Calculated properties

Compound	Case	Functional	Remark	Quadrupolar coupling constant C<sub>Q</sub> of ¹¹⁵In [MHz]	N↑ − N↓ in the atom's Voronoi cell [electrons]
bixbyite indium oxide	(F<sub>i</sub> + Zr<sub>In</sub>) complex, charge +1, spin 1/2, on the In site with 6 O at a mean 2.19 Å, about C1 symmetry, nucleus: In with 6 O at 2.11 to 2.22 Å, 4.67 Å from the atom with the most spin	DD-PBE0 on HSE06 geometries	a lower, rearranged state exists	-105	0.000